crystal & symmetry & functional & formation energy [eV/atom] \\
\hline
BC8N & Imm2 & r2SCANh & 0.04 \\